Computed values

Compound	Method	Remark	Enthalpy change from reactants to products at 298 K [kJ/mol]
gas-phase ligand-exchange reaction TiH2I2 + SiH4 → TiH3I + SiH3I	r2SCAN-D4//ωB97X-D3(BJ)	not checked against measurements	130.5